First-principles data

Crystal & Case & Theory & Remark & Log10 of the net rate per site in s⁻¹, ignoring competing reactions (150 °C) & Log10 of the net rate per site in s⁻¹, ignoring competing reactions (250 °C) & Log10 of the net rate per site in s⁻¹, ignoring competing reactions (350 °C) \\
\hline
amorphous SiO2 with 4.1 OH per nm² & reaction O-H* + Ru(PhEt)(Et-chd) → O-Ru(PhEt)(Et-chd·H)* (Ru(PhEt)(Et-chd) = (1-ethyl-1,4-cyclohexadiene)(ethylbenzene)ruthenium) at a full inhibitor layer of acetic acid (bound by AcOH + OH* → C2H3O2* + H2O; 3.4 per nm²), less one molecule per cell,, 1.45 nm² cell, gas at 10 Pa & transition-state theory on HSE06-D3(BJ)//r²SCAN+rVV10 & not checked against measurements; a spectator ligand has slipped on or left its metal; an unconfirmed saddle; crowded by its periodic images; one patch of a glass that a learned potential made; the product can fall back, so it assumes a further step that takes 1 s; the slab has a lower form; with estimated vibrations & -21.2 & -20.3 & -19.7 \\